Calculated properties

formula & symmetry & system & method & quadrupole splitting (QS) at the Ir site [mm/s] & electric field gradient (EFG) V_zz at iridium nuclei [×10²¹ V/m²] & asymmetry parameter of the electric field gradient at Ir \\
\hline
SrIr4Zn8 & I4/mmm & 193Ir Mössbauer spectrum & r²SCAN & -5.02 & -32.3 & 0.21 \\